Computed values

compound & symmetry & system & functional & remark & result \\
\hline
Ru(0001)/w-Al₀.₆₇Sc₀.₃₃N(0001)/Ru(0001) junction in short circuit & - & 8 cation planes thick, ordered alloy with zigzag chains of the rarer cation, hcp Ru strained to fit the film, abrupt single-domain model, with 2/3 N added for each outermost cation at its top interface, polarized away from the top interface, at the interface that the polarization points toward & r2SCAN+rVV10 & not checked against measurements & density of atomic contacts across the interface between film-side Al and electrode-side Ru 15.7 per nm²; minimum distance between Al in the film and Ru in the electrode 2.60 Å; mean contact distance between the film's aluminum and the electrode's ruthenium atoms 2.85 Å; density of atomic contacts across the interface between film-side Sc and electrode-side Ru 14.5 per nm²; minimum distance between Sc in the film and Ru in the electrode 2.79 Å; mean contact distance between the film's scandium and the electrode's ruthenium atoms 3.24 Å \\
Pca2₁ HfO₂ with 6.25% Sn on the cation sites & - & clamped to the polar phase's (001) plane at 0% biaxial strain, in its own lowest orientation, one quasi-random Hf30Sn2O64 cell & r2SCAN+rVV10 & - & cell volume normalized per cation site 33.12 Å³; mean of the two in-plane normal stresses (positive in tension) 0.0 GPa \\
Hf(NEtMe)4 adsorbed on hydroxylated β-Ga2O3(010), with 5.8 terminal OH and 5.8 bridging OH per nm² & - & coverage 0.49 per nm², intact & ωB97M-V//r2SCAN+rVV10 & not checked against measurements; at best metastable, as a reacted form is lower in r2SCAN+rVV10 & adsorption energy E_ads (negative = exothermic) -1.59 eV \\
the reaction Ru(CO)4* → Ru(CO)3* + CO* on Ru/Si-terminated CsCl-type RuSi(110) precovered with 10.3 H per nm² & - & 0.97 nm² cell & rev-vdW-DF2 & this method missed its lab check on clean surfaces' barriers; the layer rearranges into a higher form than its reference, and a lower one may exist; only an estimate, as no saddle converged; the clean surface's value is doubtful & coverage-induced shift of the transition-state energy from its clean-surface value, both relative to the gas phase 0.24 eV \\
gas-phase reaction SiH₂I₂ + CH₃SH → SiHI₂SCH₃ + H₂ & - & - & r2SCAN-D4//ωB97X-D3(BJ) & - & enthalpy of reaction at 298 K -60.6 kJ mol⁻¹ \\
Ga-Zn-O in the amorphous phase (Ga:Zn at. ratio 1:5) & - & O atom (of a hydroxyl; neighbours Zn at 2.01 Å (which has 4 O), Zn at 2.03 Å (4 O), Zn at 2.07 Å (4 O); H at 0.968 Å; 0.97 Å from the defect) at interstitial H (charge +1; as a hydroxyl; nearest metals Zn at 2.3 Å, Zn at 2.5 Å, Zn at 2.5 Å, Zn at 2.6 Å and Zn at 2.7 Å) & LAK with a full core hole on r2SCAN geometries & such values missed their lab check; a learned potential made the glass & O K-edge onset energy relative to that of the same atom in the defect-free cell 1.39 eV; shift in the center of gravity of the O K-edge absorption relative to the same atom without the defect 1.01 eV \\
CHC(C)OH adsorbate on Ir(100) & - & - & r2SCAN+rVV10//rev-vdW-DF2 & the same calculation in rev-vdW-DF2 missed its lab check & ΔE_form with CH₄, H₂O and H₂ gases as the energy reference 3.25 eV \\
C14 YOs2 & P63/mmc & (10-10) top surface, current along [-12-10], single crystal with fully diffuse surfaces & PBEsol + a Boltzmann size-effect model & not checked against measurements; its bulk resistivity comes from a calculation that missed its lab check; the phonons aren't converged; the lattice has imaginary phonons at 295 K in one or more functionals; the mean free path is too short for Boltzmann transport to be reliable & 295 K resistivity of a 5 nm-thick film 99.2 uOhm cm; 295 K resistivity of a 10 nm-thick film 92.5 uOhm cm; 295 K resistivity of a 20 nm-thick film 89.4 uOhm cm \\
pre-reaction complex of the gas-phase protolysis RuCl₄ + HCOOH → Ru(HCOO)Cl₃ + HCl & - & singlet & PW6B95-D3(BJ)//ωB97X-D3(BJ) & not checked against measurements; a ground state's spin is unsure & 298 K enthalpy referenced to the isolated reactants -49.0 kJ mol⁻¹ \\
tetragonal GeO₂ & - & interstitial cobalt atom & DD-RSH-CAM & a lower state may be missing; less sure for a partly filled d or f shell; the host's gap may be too wide; this method missed its lab check & E(+3/+2) - E_VBM 1.24 eV; E_CBM - E(+3/+2) 3.96 eV; E(+2/+1) - E_VBM 4.66 eV; E_CBM - E(+2/+1) 0.53 eV \\
tetragonal-phase (P4mm) PbTiO₃(001) with RuO₂-terminated SrRuO₃(001) top and bottom contacts shorted together & - & 17 cation planes thick, ending in PbO, cubic perovskite SrRuO3 strained to fit the film, abrupt single-domain model, with La in place of all the outermost cations at its top interface, polarized away from the top interface, reached by spontaneous reversal from the opposite polarity & PBEsol on r2SCAN+rVV10 geometries & the same calculation in HSE06 missed its lab check; sensitive to spin; carriers spilled into the film in r2SCAN+rVV10, so barriers and fields reflect a pinned band edge, not the interface & electron injection barrier at the electrode from which the polarization points away 0.51 eV; n-type SBH (polarization into the interface) -0.14 eV; hole barrier Φh at the interface with negative bound polarization charge 1.16 eV; p-type SBH (polarization into the interface) 1.81 eV \\
fluorinated (110) surface of rutile SnO₂ bearing 9.3 F atoms per nm² & - & reaction Sn(OCH3)* + F* + CH3OH(g) → Sn(OCH3)2* + HF(g) at a top Sn atom (originally bonded to 5 O and 1 F), 1.29 nm² cell & rev-vdW-DF2//r2SCAN+rVV10 & not checked against measurements; a state may be metastable; its electronic state is in doubt; sensitive to the slab's thickness & reaction energy of the ligand uptake step 1.58 eV \\
amorphous InGaZnO4 (cooled at 3 K/ps) & - & O atom (bonded to 1 In, 2 Ga and 1 Zn; to 1 In, 1 Ga and 2 Zn without the defect; 3.15 Å from the defect) at an O vacancy (charge +2; the missing O was bonded to 2 In and 1 Ga; nearest metals Ga at 2.3 Å, In at 2.5 Å, Zn at 2.6 Å, In at 2.9 Å and Zn at 3.2 Å) & DFT (r2SCAN) & not checked against measurements; a learned potential made the glass; includes a lasting rearrangement of the glass; without the cell's charged background, about 0.2 eV higher per unit of positive charge; with the core hole its sign may differ & O 1s binding energy shift without final-state effects, relative to the O average in the defect-free film 0.39 eV; initial-state contribution to the O 1s binding energy shift, referenced to the same atom with no defect present 0.51 eV \\
heteroepitaxial Si₀.₅Ge₀.₅ on Si(001) constrained to the substrate's in-plane lattice constant & - & Ge atom (bonded to 2 Si at 2.41 to 2.49 Å and 1 Ge at 2.47 Å; 2.0 Å from the defect's centre; 6.2 Å into the Si0.5Ge0.5 from the interface) at a Ge vacancy (charge -1; spin moment 1 μB; 4.9 Å into the Si0.5Ge0.5 from the interface) in a stack & PBEsol ΔSCF on HSE06 geometries & atoms' shifts narrowly missed their lab check; one small model of the interface; the mean of any spin-split line & Ge 2p BE shift vs. the same atom without the defect -0.72 eV \\
substitutional nitrogen (N_O) near the interface in an amorphous HfO₂-on-InGa₃Zn₂O₈ stack, both layers amorphous & - & 0.6 Å into the amorphous InGa3Zn2O8 from interface 1, at a site bonded to 1 Ga + 1 Hf + 1 Zn & hybrid DFT (HSE06) & one site in one model & net spin moment, q = -1 0.00 μB; nearest-neighbour distance of the N atom (N–Ga), q = -1 1.884 Å; atomic charge of N in the intrinsic atomic orbital basis, charge state -1 -1.18 e \\
4-atom silver cluster on the bare (110) surface of rutile TiO₂ & - & unreacted with the surface & rev-vdW-DF2 & the same calculation in r2SCAN+rVV10 missed its lab check; depends on the slab's thickness & ΔE(upright or heaped − flat-lying) 0.04 eV \\
pristine p(2×2)-reconstructed Si₀.₅Ge₀.₅(100) slab with tilted dimers after Br adsorption at 9.8 per nm² & - & reaction HBr(g) → Br(surface) + 1/2 H2(g), 1.23 nm² cell & rev-vdW-DF2//r2SCAN+rVV10 & r2SCAN+rVV10 missed its lab check on metals; a rebuilt layer, which a real surface needn't reach; one random arrangement of the alloy & mean differential reaction energy over the range from zero to this coverage -1.18 eV \\
an O vacancy with added 2 F near the interface of orthorhombic HfO2(100) on amorphous SiO2 & - & 0.7 Å into the orthorhombic HfO2 from interface 1 & TASK & one site in one model; a metastable level in HSE06; the same calculation in HSE06 missed its lab check & defect charge transition energy (-1/-2) above the valence band edge of orthorhombic HfO₂ 5.09 eV \\
near-interfacial oxygen vacancy in the Al₂SiO₅/GaN(0001) system & - & 3.3 Å into the amorphous Al2SiO5 from interface 2, the N face, (000-1), of GaN against Al2SiO5, at a site bonded to 1 Al + 1 Si & hybrid DFT (HSE06) & one site in one model & net spin moment, q = +1 1 μB; shortest Al-Al distance across the vacancy in charge state +1 3.24 Å; maximum Hirshfeld spin moment on a single atom (Si), charge state +1 0.46 μB \\
clean platinum (111) surface & - & ordered monolayer of the sulfonic acid C18H38O3S (R-SO3H → RSO3* + ½ H2, R = octadecyl), 4.28 molecules per nm², 2 per cell & rev-vdW-DF2 & not checked against measurements; includes a rearrangement of the surface & monolayer formation energy per molecule from the uncoated substrate and the vapor (negative values favorable) -1.97 eV; monolayer formation energy per unit area from the uncoated surface and the gas (negative if favourable) -8.4 eV/nm² \\
(101)-oriented alpha-cristobalite SiO₂ with 4.9 Q3 Si-OH surface sites per nm² & - & band of the Si-O stretch of OH bonded to Si (mixed with the motion of the slab's own bonds; 2 modes per cell) at the reacting site after the step O-H* + Si(nPr)Cl3 → O-Si(nPr)Cl2* + HCl, 1.6 nm² cell & r2SCAN+rVV10 & not checked against measurements; the product may have lower forms & IR intensity per cell from the dynamic dipole normal to the surface 48 km/mol \\
gaseous GeCl3(NH2) & - & name: aminotrichlorogermane & binary-encounter-Bethe (BEB) theory on G0W0 levels//ωB97X-D3(BJ) & not checked against measurements & 100 eV total electron ionisation (EI) cross-section 14.9 Å²; 200 eV total electron ionisation (EI) cross-section 11.5 Å²; 500 eV total electron ionisation (EI) cross-section 6.62 Å²; 1000 eV total electron ionisation (EI) cross-section 3.97 Å² \\
In(OH)₂(H₂O)–NHIn(OH)₂(H₂O) + H2O (aqueous In–N cleavage, InN cluster model) & - & 3 further explicit waters, in pure water, hydrolysis & LC-ωPBE-D3(BJ)/SMD//B3LYP-D4 & this method missed its lab check; includes the metal's uptake of water; the metal may hold too few waters; forms with a further bridge, which can be much lower, were left out & ΔG(separated reactants → reactant complex) at 25 °C -26.6 kJ mol⁻¹; ΔG(TS) relative to separated reactants (In–N bond breaking, H transfer, 25 °C) 30.4 kJ mol⁻¹; ΔG(separated reactants → product complex) at 25 °C -36.4 kJ mol⁻¹ \\
gas-phase dissociation LaH(iPr)2 → LaH(iPr) + iPr & - & - & CCSD(T)//ωB97X-D3(BJ) & not checked against measurements & D_0 2.53 eV \\
ferroelectric o-phase (Pca21) Hf₀.₅Zr₀.₅O₂ (001) layer between two grounded Ti-terminated TiN (111) contacts & - & 8 cation planes thick, ordered alloy, rock-salt TiN strained to fit the film, abrupt single-domain model, polarization counted from cubic fluorite, polarized from bottom to top, with one added H atom between cation planes 3 and 4 from the bottom, one per 79 Å², neutral cell & spin-polarized r2SCAN+rVV10 on geometries relaxed without spin & not checked against measurements; the film became distorted at an interface & energy to add one H relative to H₂ at 0 K, uncorrected 2.00 eV \\
a-CaMgSi₂O₆ & - & reaction Ca-O + HF → Ca-F + H-O of one molecule with one Ca-O bond, at one 2.36 Å bond picked as typical, with the attacked Ca bonded to 6 O, and the leaving O to 1 Si, 1 Mg and 1 Ca at angles of 104° and 129° to the bond & PBE0-D3(BJ) on r2SCAN+rVV10 geometries & a learned potential made the glass & calculated zone-center band gap of the bare supercell before adding the molecule 6.39 eV; calculated Γ-point electronic gap of the cell in the initial state (molecule in place, not yet reacted) 6.49 eV \\
Ga-Zn-O in the amorphous phase (Ga:Zn at. ratio 5:1) & - & Ga atom (bonded to 4 O; 3.21 Å from the defect) at interstitial H (charge -1; as H on metal; nearest metals Zn at 1.6 Å, Ga at 1.8 Å, Ga at 2.7 Å, Ga at 2.8 Å and Ga at 2.8 Å) & HSE06 on r2SCAN geometries & such values missed their lab check; a learned potential made the glass; usually not the lowest form at this charge & ⁷¹Ga C_Q -11.1 MHz \\
monoclinic HfO2 & P21/c & In on Hf's site next to Si on Hf's site, charge -1, atom: O with 1 Si at 1.63 Å, 1 Hf at 2.04 Å and 1 In at 2.23 Å, 1.6 Å from the defect & r2SCAN ΔSCF & such values missed their lab check & ΔEB(O 1s) relative to the same site in the perfect lattice 0.61 eV; O 1s core-level shift with respect to the site-averaged pristine bulk value 0.36 eV; initial-state O 1s binding-energy shift with respect to the corresponding site in the pristine crystal 0.15 eV; core-hole screening component of the oxygen 1s XPS chemical shift vs. the same crystallographic site in the defect-free crystal 0.46 eV \\
undercoordinated Si atom with three O neighbours near the interface in model 4 of SiO₂ on Si(001) & - & 3.3 Å into the amorphous SiO2 from interface 1, total charge +1, reaction: Si-H + H on an anion → bare Si + H2 & DFT (r2SCAN) & one path at one site in one model; the same calculation in HSE06 missed its lab check & energy barrier from the initial state to the transition state 0.91 eV; backward barrier 0.17 eV; reaction energy, ΔE 0.74 eV \\
unsupported 8-cation-layer (101) slab cleaved from ferroelectric o-Hf₀.₅Zr₀.₅O₂ (Pca21) & - & polar axis c, Hf and Zr in alternate planes, with 1 × (3 O replaced by 2 N) on each face per 37 Å² cell, faces named by its polarization as cut & r2SCAN+rVV10 & not checked against measurements; the film left that phase as it relaxed, and what it became depends on the search & average cation Bader charge in cation layer 1 (counted from the positive polar surface) 2.46 e; average cation Bader charge in cation layer 2 (counted from the positive polar surface) 2.58 e; average cation Bader charge in cation layer 3 (counted from the positive polar surface) 2.64 e; average cation Bader charge in cation layer 4 (counted from the positive polar surface) 2.67 e; average cation Bader charge in cation layer 5 (counted from the positive polar surface) 2.67 e; average cation Bader charge in cation layer 6 (counted from the positive polar surface) 2.64 e \\
the reaction Cu(dmap)2* → Cu(dmap)* + dmap* on Al-terminated θ-CuAl2(001) precovered with 2.7 CH3CH(CH2)CH3 per nm² & - & 1.83 nm² cell, dmap: 1-dimethylamino-2-propoxide & RPBE//rev-vdW-DF2 & the surface itself rearranges; the layer rearranges into a higher form than its reference, and a lower one may exist; the search may have missed a lower arrangement of the layer; any barrier to entering the layer is left out; the top lies below the separated reactants or products & apparent activation barrier, referenced to the gas-phase reactant 0.00 eV \\
Ga-Zn-O in the amorphous phase (Ga:Zn at. ratio 1:1) & - & O atom (neighbours Ga at 1.89 Å (which has 4 O), Ga at 1.90 Å (4 O), Ga at 1.99 Å (4 O), Zn at 2.48 Å (4 O); 2.62 Å from the defect) at an O vacancy (charge +2; the missing O was bonded to 1 Ga and 3 Zn; nearest metals Ga at 2.2 Å, Zn at 2.7 Å, Zn at 2.8 Å, Zn at 2.8 Å and Zn at 3.1 Å) & HSE06 ΔSCF on r2SCAN geometries & not checked against measurements; a learned potential made the glass; includes a lasting rearrangement of the glass; without the cell's charged background, about 0.2 eV higher per unit of positive charge & ΔBE(O 1s) relative to the O mean in the defect-free film 1.31 eV \\